DFT results

At the DFT (r2SCAN) level, Hf2TaInC2 in P63/mmc shows a barycentre of the filled part of the In 5p band referenced to the Fermi energy of -2.88 eV, a n(C 2p) per atom summed over filled states of 3.3 and a barycentre of the filled part of the C 2p band referenced to the Fermi energy of -4.37 eV.
According to DFT (r2SCAN), GeVS2 in P6_3/mmc (remark: metallic, and in good metals electrons carry most of the heat) has a K/G of 1.92, a compressional wave velocity of 5.61 km s⁻¹, a S-wave velocity VS of 3.11 km s⁻¹, a Debye-averaged speed of sound of 3.46 km s⁻¹, a θD of 397 K and an amorphous limit of the lattice thermal conductivity of 0.98 W m-1 K-1.
According to DFT (r2SCAN), Tl2Ag2PtO6 in C2/m has a m*_DOS (electrons) of 0.58 mₑ, an effective DOS Nc (T = 300 K) of 1.1e+19 cm⁻³, an energy offset of the second conduction band from the first of 2.52 eV, a hole effective mass of 2.7 mₑ, a hole DOS mass mdh of 6.7 mₑ and a NV (300 K) of 4.3e+20 cm⁻³.
According to r2SCAN+U+rVV10 shifted to the HSE06 gap, CoU2F10·8H2O in P2_1/c has a RI at 589 nm (along b) of 1.53, a n at 589 nm along the indicatrix axis 42° from the crystallographic c axis of 1.54 and a refractive index n at 47° from [100] (λ = 589 nm) of 1.55.